Computed values

At the DFT (r2SCAN) level, Rh3As2 [P-4m2] shows an interband ε2 (3 eV) of 16 and an interband ε2 (5 eV) of 8.2.
At the DFT (r2SCAN) level, monoclinic AuPd<sub>4</sub>S [C2/c] shows an interband ε2 (3 eV) of 13 and an interband ε2 (5 eV) of 6.0.
According to DFT (r2SCAN), monoclinic LaCH [C2/m] has an interband ε2 (0.5 eV) of 27, an interband ε2 (0.75 eV) of 25, an interband ε2 (1 eV) of 19, an interband ε2 (1.25 eV) of 13, an interband ε2 (1.5 eV) of 8.3 and an interband ε2 (2 eV) of 5.5.
At the DFT (r2SCAN) level, orthorhombic SnZr<sub>4</sub>C<sub>2</sub> [Cmcm] shows an interband ε2 (0.5 eV) of 41, an interband ε2 (0.75 eV) of 33, an interband ε2 (1 eV) of 25, an interband ε2 (1.25 eV) of 20, an interband ε2 (1.5 eV) of 16 and an interband ε2 (2 eV) of 14.